Computed values

At the harmonic transition-state theory on RPBE//rev-vdW-DF2 level, the reaction MoH2Cp2* → MoH2(Cp)* + (Cp)* on Mo(110) precovered with 11.4 O per nm² (1.75 nm² cell) (remark: the layer has a lower arrangement that the search missed; the barrier may be far too high, as the path may not begin at the reactant's lowest pose; the saddle has no imaginary mode on a rigid slab; the layer rearranges into a higher form than its reference, and a lower one may exist; may be too fast, as any rise to the separated fragments isn't counted) shows a log10 of the reaction probability per collision from the gas (300 °C, if the layer doesn't block it) of -16.2. According to harmonic transition-state theory on RPBE//rev-vdW-DF2, the reaction Rh(CH2CHCH2)(CO)2* → Rh(CH2CHCH)(CO)2* + H* on Rh(211) precovered with 1.9 CH2CHCH2 per nm² (1.07 nm² cell) (remark: may be too fast, as any rise to the separated fragments isn't counted) has a log10 of the reaction probability per collision from the gas (300 °C, if the layer doesn't block it) of -1.1. At the harmonic transition-state theory on RPBE//rev-vdW-DF2 level, *Ir(CH2CHCH2)(CO)3 → *Ir(CH2CCH2)(CO)3 + *H on NH*-precovered Ir(111), 5.6 NH* nm⁻² (periodic surface cell of 1.61 square nanometres) (remark: the layer has a lower arrangement that the search missed; the layer rearranges into a higher form than its reference, and a lower one may exist; the search may have missed a lower arrangement of the layer; may be too fast, as any rise to the separated fragments isn't counted) shows a log10 of the reaction probability per collision from the gas (300 °C, if the layer doesn't block it) of -6.8. At the harmonic transition-state theory on optB88-vdW//rev-vdW-DF2 level, the cleavage of N2H4* into NH2NH* and H* on the (0001) face of ruthenium predosed with 1.9 chd per square nanometre (1.59 nm² cell, chd: 1,3-cyclohexadiene) (remark: the same calculation in rev-vdW-DF2 missed its lab check on clean surfaces' barriers; any barrier to entering the layer is left out) shows a log10 of the reaction probability per collision from the gas (300 °C, if the layer doesn't block it) of 0.0. According to harmonic transition-state theory on RPBE//rev-vdW-DF2, the splitting of surface-bound SiH2I2 into surface-bound SiH2I and I on the Co/Si-terminated (100) face of CoSi already carrying 20.5 adsorbed cobalt atoms per square nanometer (periodic surface cell of 1.17 square nanometres) (remark: further bonds break past the saddle) has a log10 of the reaction probability per collision from the gas (300 °C) of -4.7. According to harmonic transition-state theory on r2SCAN+rVV10//rev-vdW-DF2, SiH3N(CH3)2* → SiH2N(CH3)2* + H* on Si-terminated tetragonal MoSi2(112) with 16.9 preadsorbed Si atoms/nm² (periodic surface cell of 1.24 square nanometres) (remark: the same calculation in rev-vdW-DF2 missed its lab check on clean surfaces' barriers; the layer has a lower arrangement that the search missed; the surface itself rearranges; the layer rearranges into a lower form than its reference; may be too fast, as any rise to the separated fragments isn't counted) has a log10 of the reaction probability per collision from the gas (300 °C) of -4.3. At the harmonic transition-state theory on optB88-vdW//rev-vdW-DF2 level, the reaction Co(EtCp)2* → Co(EtCp)* + (EtCp)* on Si-terminated CoSi2(111) precovered with 8.1 H per nm² (periodic surface cell of 1.49 square nanometres) (remark: the same calculation in rev-vdW-DF2 missed its lab check on clean surfaces' barriers; the layer has a lower arrangement that the search missed; any barrier to entering the layer is left out; the saddle is mainly another motion than the bond's breaking; may be too fast, as any rise to the separated fragments isn't counted) shows a log10 of the reaction probability per collision from the gas (300 °C, if the layer doesn't block it) of -4.6. At the harmonic transition-state theory on rev-vdW-DF2 level, the reaction SiH2I2* → SiHI2* + H* on Ni/Si-terminated NiSi(111) precovered with 6.9 Cl per nm² (1.16 nm² cell) (remark: this method missed its lab check on clean surfaces' barriers) shows a log10 of the reaction probability per collision from the gas (300 °C, if the layer doesn't block it) of -7.3.